Q: What does scattering in proportion to the density of states in r2SCAN with spin-orbit coupling give for Ta4Pt5Ge5 in I-4 (temperature: 900, doping: 20)?
A: The Seebeck coefficient with 10²⁰ electrons per cm³ at 900 K, with scattering in proportion to the density of states is -195 μV/K and the Seebeck coefficient with 10²⁰ holes per cm³ at 900 K, with scattering in proportion to the density of states is 357 μV/K.